Formula	Symmetry	System	Functional	Remark	Conduction band minimum below the vacuum level [eV]	expt.
LiAgCl2	R-3m	(11-20) surface, 5.6 Å film	DFT-PBE	-	3.04	-
scheelite LuVO4	-	(001) face, film thickness 8.2 Å	DFT-PBE	-	4.82	-
rhombohedral ordered GaTe0.5Se0.5	R3m	nanosheet, 3-layer-thick film	PBE+D3(BJ)	doubtful	3.86	-
AlTaO4	Pbcn	(010) surface, 5.6 Å film	DFT-PBE	-	2.99	-
rhombohedral CaMgS2	R-3m	(11-20) face, film thickness 3.8 Å	DFT-PBEsol	-	2.43	-
rhombohedral Bi2Se3	-	nanosheet, 2-layer-thick film	PBEsol+D3	-	5.19	-
GeSe	-	nanosheet, at an in-plane biaxial strain of +0.75%	HSEsol	-	4.18	-
rutile TiO2	-	(001) face, film thickness 8.9 Å	DFT-PBE	-	3.89	TiO2 (rutile, P42/mnm): electron affinity = 4 eV (single crystal, derived from Au barrier height, assuming effective mass 9 m0, Au Schottky barrier)
CaMg2Sb2	P-3m1	(0001) surface, 14.9 Å film	DFT (r2SCAN)	-	2.49	-
monoclinic HfSSe	P2/m	nanosheet, layer count 1	PBE+D3(BJ)	-	5.14	-
monoclinic ordered In0.5Ga0.5Se	Pm	nanosheet, layer count 1	PBE+D3(BJ)	-	4.18	-
monoclinic NaBiO2	C2/c	(001) face, film thickness 9.6 Å	DFT-PBE	-	2.62	-